revPBE run on TiGeSi [C2/c], (001) surface, 10.8 Å film finished: DOS within ~0.2 eV of EF = 0.629 states/eV per atom
r²SCAN run on SiGe [P3m1], neutral Si vacancy (V_Si) (site 2 of 4), 32-atom cell, Si-rich (remark: doubtful: it includes the strain energy of another functional's geometry) finished: defect formation enthalpy ΔHf = 2.92 eV
PET-OMat-S (machine-learned potential) run on Pb6S5Se [C2/m] (remark: without LO-TO splitting) finished: highest optical phonon frequency at Γ = 213 cm⁻¹
r²SCAN run on wurtzite-derived ZnSiN2 finished: calculated band-gap energy = 3.90 eV
r²SCAN run on antifluorite Li2S [Fm-3m], (110) face, 4.0 Å film (remark: doubtful) finished: calculated band-gap energy = 3.99 eV
GGA-PBEsol run on fcc Co, (110) face, 8.7 Å film finished: total magnetic moment per atom = 1.70 Bohr magnetons per atom
PBE+D3(BJ) run on AgF2 [P21/c] finished: unit-cell edge length a = 3.744 Å, unit-cell parameter b = 5.180 Å, lattice parameter c = 5.873 Å, theoretical density = 5.263 g/cm3, avg. NN distance rNN = 2.093 Å, conventional unit cell angle β = 126.1 degrees; vs observed: AgF2 (Pbca): density = 5.942 g/cm³ (293 K)
GGA-PBEsol run on cristobalite-type GeO2 [P4_12_12] finished: theoretical density = 3.899 g/cm3, avg. NN distance rNN = 1.753 Å, unit-cell edge length a = 4.981 Å, mean bond length at the Ge site for 4-fold coordination = 1.754 Å; vs observed: a = 4.99, c = 7.06 Å (α-cristobalite type); GeO2 (α): density = 6.239 g/cm³
revPBE run on defect chalcopyrite CdGa2S4, substitutional Zn impurity at the Ga site (Zn_Ga) (site 2 of 2), 1 in 10 (remark: doubtful: a missing or small moment may come from starting with too little spin, or none) finished: M_tot per cell = 0.000 μ_B, largest local spin magnetic moment μ_spin = 0.000 μ_B
DFT-LDA run on Ta3B2 [P4/mbm], (100) face, 12.4 Å film (remark: doubtful: it includes the strain energy of another functional's geometry) finished: surface energy γ = 3.81 J/m²
HSE run on Ga3Al2P2As3 [Imm2] finished: calculated largest spacing between adjacent energy levels near the Fermi level = 2.143 eV, calculated E_gap (HOMO-LUMO) = 2.143 eV
GGA-PBE run on hexagonal close-packed Re, neutral single vacancy (V_Re), 36-atom cell finished: DOS within ~0.4 eV of EF = 0.920 states/eV per atom
GGA-PBEsol run on InP, thin film exposing the (110) face, about 8 Å thick, with Sb for the outermost P finished: E_vac − E_VBM = 4.25 eV
GGA-PBEsol run on Si5C [I-4m2], neutral Si vacancy (V_Si) (site 1 of 3), 30-atom cell finished: mean radial displacement of the defect's first coordination shell (positive outward) = -0.360 Å, largest displacement magnitude among host-lattice atoms = 0.526 Å
GGA-PBEsol run on anatase HfO2, (001) face, 10.5 Å film finished: E_vac − E_VBM = 5.94 eV
PBE+D3(BJ) run on NbPtSSe3 [P3m1], neutral Nb vacancy (V_Nb), 24-atom cell, from the pure elements finished: defect formation enthalpy ΔHf = 3.64 eV
GGA-PBE run on CaZrBi2 [R-3m], (11-20) face, 4.3 Å film finished: E_vac − E_VBM = 4.32 eV
GGA-PBEsol run on Ag2BrI [R3m], (11-20) face, 8.9 Å film finished: E_vac − E_VBM = 5.89 eV
HSE run on Mg3MnTe4 [P-4m2], neutral native Mn interstitial (Mn_i), 32-atom cell (remark: doubtful) finished: calculated largest spacing between adjacent energy levels near the Fermi level = 1.305 eV
GGA-PBE run on YPtBi [F-43m], neutral Pt vacancy (V_Pt), 24-atom cell, from the pure elements finished: defect formation enthalpy ΔHf = 1.79 eV
DFT-LDA run on BeSiCTe [R3m], ultrathin sheet, 1 layer (remark: doubtful) finished: E_vac − E_VBM = 4.95 eV
MACE-MPA-0+D3(BJ) (machine-learned potential) run on Mg3ZnO4 [C2/m], (010) face, 6.0 Å film finished: surface energy γ = 2.33 J/m²
r²SCAN run on CoNiSi4 [Pmmn] finished: DOS within ~0.4 eV of EF = 0.180 states/eV per atom
GGA-PBE run on InGaAlP3 [P3m1], Ge substituting for In, 1 in 4 (remark: doubtful) finished: M_tot per cell = 0.362 μ_B, largest local spin magnetic moment μ_spin = 0.044 μ_B
HSE06@PBE run on wurtzite CdS [P63mc], (11-20) surface, 6.2 Å film finished: E_vac − E_VBM = 6.74 eV; vs observed: CdS (P63mc): ionisation energy = 7.21 eV
AM05 run on InAlO3 [P63/mmc], Si substituting for Al, 1 in 6 (remark: doubtful: it includes the strain energy of another functional's geometry) finished: energy of substitution = 2.40 eV
r²SCAN run on CdZnO2 [P3m1], (11-20) face, 13.5 Å film finished: surface energy γ = 0.79 J/m²
r²SCAN run on In6Ga6As2PSb9 [P1] finished: cell volume per atom = 30.1 Å3/atom
GGA-PBEsol run on Ti5C2N3 [C2/m], (100) surface, 6.7 Å film finished: calculated band-gap energy = 0.00 eV
GGA-PBEsol run on fcc Y [Fm-3m] finished: incompressibility = 42 GPa; vs observed: Y (hcp, P63/mmc): bulk modulus = 41 GPa
RPBE run on fluorite-type Al2Cu finished: DOS within ~0.4 eV of EF = 0.286 states/eV per atom
HSE06@PBE run on WSSe [R3m], ultrathin sheet, 2 layers (remark: doubtful) finished: electron affinity χ = 4.26 eV